{"compound": "ReSSe", "space_group": "R3m", "method": "PBE+D3(BJ)", "volume per atom [Å3/atom]": 17.8}
{"compound": "InGaAlN3", "space_group": "Imm2", "system": "ε_biax = +2.4% in the (001) plane", "method": "DFT-PBE", "electron effective mass m* [mₑ]": 0.13}
{"compound": "L10 PdZn", "space_group": "P4/mmm", "method": "optB88-vdW", "ρλ figure of merit for basal-plane transport [10⁻¹⁶ Ω m²]": 14.55, "product of resistivity and electron mean free path along the c direction [10⁻¹⁶ Ω m²]": 7.324}
{"compound": "TaNb2AsO10", "space_group": "Pm", "system": "-3% uniaxial strain along [010], other dimensions held", "method": "PET-OMAD-S (machine-learned potential)", "E(ε) − E(0) [meV per atom]": 10.93, "tension-positive uniaxial stress [GPa]": -8.956}
{"compound": "L11 NiCu", "space_group": "R-3m", "method": "DFT-PBE", "remark": "doubtful: it includes the strain energy of another functional's geometry", "ΔE relative to P4/nmm [meV per atom]": -2.97}
{"compound": "Ga2AlP3", "space_group": "P3m1", "system": "P3m1-ordered, unlike-pair fraction 17%", "method": "DFT-PBEsol", "volume per atom [Å3/atom]": 20.2}
{"compound": "ZrTi3NbN5", "space_group": "I4mm", "method": "DFT-r2SCAN", "remark": "doubtful: it includes the strain energy of another functional's geometry", "formation enthalpy [eV atom⁻¹]": -1.74}
{"compound": "GeSi5", "space_group": "P3m1", "system": "at 3 gigapascals", "method": "RPBE", "theoretical bandgap energy [eV]": 0.56}
{"compound": "GaB2N2P", "space_group": "Imm2", "method": "PET-OMAD-S (machine-learned potential)", "remark": "doubtful: it relaxed to a cell whose proportions differ from the given one's by over 8%; without LO-TO splitting", "highest-frequency Γ mode without LO–TO splitting [cm^-1]": 1254}
{"compound": "B1 strontia", "method": "GW (G₀W₀@PBE)", "theoretical direct gap Eg,dir [eV]": 5.216, "experiment": "smallest direct gap = 5.79 eV (NaCl type, single crystal, 2 K, direct gap at X point)"}
{"compound": "AuSbW2O8", "space_group": "P2", "method": "DFT-PBEsol", "volume per atom [Å3/atom]": 13.3}
{"compound": "BaTiGe", "space_group": "P4/nmm", "system": "+1.6% biaxial strain parallel to (001), zero out-of-plane strain", "method": "DFT-r2SCAN", "mean nearest-neighbour distance [Å]": 2.917, "shortest Ti–X distance (X in the first shell) [Å]": 2.624, "longest Ti–X distance (X = first-shell neighbor) [Å]": 2.624}
{"compound": "HfZr2Al", "space_group": "Fm-3m", "method": "DFT (LDA)", "theoretical bandgap energy [eV]": 0.00}
{"compound": "ScTaGe2Te2", "space_group": "P4mm", "method": "DFT-PBEsol", "formation enthalpy [eV atom⁻¹]": -0.58}
{"compound": "niobium(V) oxide (Nb2O5)", "space_group": "Cmmm", "method": "DFT-PBEsol", "formation enthalpy [eV atom⁻¹]": -2.71, "experiment": "Nb2O5 (phase not stated): formation enthalpy = -463.2 kcal/mol (298 K)"}
{"compound": "YAlO3", "space_group": "Imma", "method": "HSE06@PBE", "theoretical bandgap energy [eV]": 6.30}